DFT results

We ran rev-vdW-DF2 on HF adsorbed on F-precovered (16.3 nm⁻²) Si-terminated NbSi2(10-12) (surface cell area 1.53 nm²) (remark: the surface itself rearranges; the layer has a lower arrangement that the search missed; may include a further rebuilding of the surface) and found that its internal F-H bond length of the adsorbate is 0.94 Å.